First-principles data

With r²SCAN+rVV10, we obtain for the reaction O-GaEt2* + H2O → O-GaEt(OH)* + C2H6 (co-reactant's ligand exchange; following O-H* + GaEt3 → O-GaEt2* + C2H6; the grafted Ga is bonded to one O and one OH of the surface) on hydroxylated rutile SnO2(110) with 4.7 terminal and 4.7 bridging OH groups per nm² (surface cell area 1.29 nm²) (remark: this method missed its lab check on barriers; sensitive to the slab's thickness) a ΔE‡ (from the adsorbed state) of 1.24 eV, an apparent barrier referenced to separated reactants of 0.48 eV and a reverse barrier relative to an intermediate state of 2.04 eV.
Calculations on the recoil ejection of HfF from the surface of surface of amorphous HfO2, initially bare, where 10.0 O per nm² are each replaced by 2 F (outward-normal kick to the whole HfF group incl. shared ligands, 5 Hf-O, 2 Hf-F and 1 F-Hf bonds to the surface, Hf 3.97 Å below the highest atom, 1.19 nm² cell, 0 K, one trajectory, 21.07 eV recoil, departing fragment = kicked atoms plus ligands that stayed on them, minus any that broke away) with r²SCAN molecular dynamics (remark: may be off, as the trajectory didn't conserve energy well; a learned potential made the glass) yield a spin moment integrated in the departing fragment's atomic spheres at 13.11 fs of 0.00 μB, a spin moment integrated in the departing fragment's atomic spheres at 23.89 fs of 0.00 μB, a spin moment integrated in the departing fragment's atomic spheres at 38.15 fs of 0.00 μB, a spin moment integrated in the departing fragment's atomic spheres at 53.73 fs of 0.00 μB, a spin moment integrated in the departing fragment's atomic spheres at 71.16 fs of 0.00 μB and a spin moment integrated in the departing fragment's atomic spheres at 87.93 fs of 0.00 μB.
With RPBE on rescaled rev-vdW-DF2 geometries, we obtain for atomic boron on W(110) (boron in the energetically favored site, area density 1.8 nm⁻²) (remark: the same calculation in rev-vdW-DF2 missed its lab check on pure metals) an adsorption energy of B relative to gas-phase BH3 − 3/2 H2 (negative = exothermic) of -0.98 eV.
With HSE06 on r²SCAN geometries, we obtain for a Zn atom (bonded to 4 O; 2.86 Å from the defect) at an O vacancy (charge 0; the missing O was bonded to 2 In and 2 Zn; nearest metals In at 1.6 Å, In at 1.9 Å, Zn at 2.3 Å, Zn at 2.7 Å and Zn at 2.9 Å) in amorphous In-Ga-Zn-O (In:Ga:Zn = 5:1:6) (remark: such values missed their lab check; a learned potential made the glass; the sign means little, as η is near 1) a ⁶⁷Zn quadrupolar coupling constant C_Q of -13.4 MHz.
With r²SCAN+rVV10, we obtain for an N atom (bonded to H, C and Si; one of 2 alike) of intact adsorbed SiH2(NHtBu)2 on bare Ru(0001) (coverage 0.63 per nm²) (remark: at best metastable, as a reacted form is lower) a N–H bond length of 1.01 Å, a N–C bond length of 1.46 Å, a N–Si bond length of 1.72 Å and a Δz above the uppermost heavy atom of the adsorbate-free surface of 3.9 Å.
With r²SCAN+rVV10//rev-vdW-DF2, we obtain for the reaction chd* → cyclo[CH2CHCHCHCHCH]* + H* on Rh(100) (chd: 1,3-cyclohexadiene) (remark: not checked against measurements) a reaction energy at infinite separation of the adsorbed species of -0.72 eV.
With LAK on r²SCAN geometries, we obtain for a Zn atom (bonded to 4 O; to 5 O without the defect; 3.28 Å from the defect) at interstitial H (charge -1; as H on metal; nearest metals Zn at 1.6 Å, Zn at 1.7 Å, Zn at 2.8 Å, Zn at 2.8 Å and Ga at 2.9 Å) in amorphous In-Ga-Zn-O (In:Ga:Zn = 1:3:6) (remark: such values missed their lab check; a learned potential made the glass; usually not the lowest form at this charge; includes a lasting rearrangement of the glass) a ⁶⁷Zn quadrupolar coupling constant C_Q of -20.6 MHz.
Calculations on a surface Ge atom (bonded to 3 Ge, and to Mg of the adsorbate; 0.1 Å above the adsorbate-free surface's top heavy atom) beside the adsorbed product of the step Ge-H* + MgCp2 → Ge-Mg(C5H5)* + CpH on Ge(100)-(2×1), with one H on each dimer atom (coverage 0.78 per nm²) with r²SCAN+rVV10 (remark: the product may have lower forms) yield a shortest Ge–Ge bond length of 2.46 Å, a Ge-Ge bond length (max) of 2.52 Å and a Ge(surface)-Mg(adsorbate) bond distance of 2.56 Å.
Calculations on [Au(CH3N5)(OH)(H2O)2]²⁺(aq) ⇌ [Au(CH3N5)(OH)2(H2O)]⁺(aq) + H⁺(aq) (ligand, in any protonation state: 5-aminotetrazolate) with PBE0-D3(BJ)/SMD//B3LYP-D4 with 12 explicit outer waters (remark: the same calculation in ωB97M-V/SMD missed its lab check; the method's mean absolute error on like measurements is 2.2 log units) yield an acid dissociation constant (pKa) at 25 °C of -1.0.
With r²SCAN, we obtain for polar Pca2₁ ZrO2 with anion-site N at 3.12% and charge-compensating O vacancies at 1.56% of the O sites ((111) film strained +2% biaxially, Zr32O61N2 model cell, polarization reversed uniformly by way of the tetragonal structure) (remark: the same calculation in r2SCAN+rVV10 missed its lab check; probably an upper bound; the tetragonal structure is distorted; real films switch at far lower fields) an intrinsic coercive field from the maximum slope of the switching path, forward of 6.7 MV/cm and an E_c (intrinsic, max. path slope, backward) of 4.4 MV/cm.
Calculations on the reaction HCl(g) → HCl(surface, split or whole) on GaN(0001) with 75% of the surface Ga atoms terminated by OH and 25% by H2O, after adsorption of 7.6 HCl/nm² (surface unit cell of 1.05 nm²) with r²SCAN+rVV10 (remark: not checked against measurements; a rebuilt layer, which a real surface needn't reach; the polar slab has an unscreened field; the starting surface has a lower form) yield a mean energy change of the reaction on going from zero to this coverage of -1.34 eV and an average ΔE of reaction over the coverage range from 5.7 per nm² to the present coverage of -0.95 eV.
With r²SCAN+rVV10, we obtain for Bi6/Al(111) (lowest total energy among the structures sampled, no cluster-surface reaction) (remark: this method missed its lab check) an island binding energy per atom with respect to well-separated adatoms (> 0 if bound) of -0.11 eV, an E_(N−1) + E_1 − E_N (adsorbed clusters and isolated adatom) of -0.13 eV, an E_b/n relative to isolated gas-phase atoms (positive = bound) of 2.74 eV, an energy to split into supported clusters of 4 and 2 atoms of 0.00 eV and an energy to split into supported clusters of 3 and 3 atoms of 0.02 eV.
With r²SCAN+rVV10, we obtain for a neutral Te atom on As's site in adsorbate-free GaAs(111)A in its (2×2) phase (surface cell area 1.66 nm²) a mean length of the Te atom's bonds to the host (in the second atomic layer (a fourfold site)) of 2.75 Å, a mean length of the Te atom's bonds to the host (in the second atomic layer (a threefold site)) of 2.65 Å, a mean Te-host bond length in the third subsurface layer of 2.70 Å and a mean distance from tellurium in the sixth atomic layer to its bonded host neighbours of 2.68 Å.
With r²SCAN+rVV10 on rev-vdW-DF2 geometries, we obtain for an ordered monolayer of the sulfonic acid C4H10O3S (R-SO3H → RSO3* + ½ H2, R = butyl) on pristine Au(111) (molecules packed at 3.43 per nm², 1 to a cell) (remark: not checked against measurements; without the herringbone reconstruction) a reaction energy per molecule relative to the uncoated surface and gas-phase molecules (negative = favorable) of -0.44 eV and a surface work function prior to functionalisation of 5.26 eV.
Calculations on germanium impurity atoms dissolved in Mo3Al [Pm-3n] (rich limits from the elemental reference phases or the onset of spontaneous vacancy formation, neglecting secondary compound phases) with PBEsol on r²SCAN geometries (remark: the same calculation in r2SCAN missed its lab check; this route is in doubt) yield an equilibrium activation energy for diffusion by the Mo vacancy mechanism, relative to its most stable site (Mo-rich limit) of 7.45 eV and an equilibrium activation energy for diffusion by the Mo vacancy mechanism, relative to its most stable site (Al-rich limit) of 5.86 eV.
With r²SCAN + harmonic transition-state theory, we obtain for an O dangling bond (backed by one Si) near the interface of SiO2 on pseudomorphically strained Si0.75Ge0.25(110) lattice-matched to Si (5.7 Å into the amorphous SiO2 from interface 1, total charge 0, reaction: O-H → bare O + H on a nearby anion) (remark: one path at one site in one model; only H's modes are counted; no tunnelling; not checked against measurements) a forward kinetic isotope effect, k_H/k_D, at 125 °C of 3.0 and a forward kinetic isotope effect, k_H/k_D, at 400 °C of 2.2.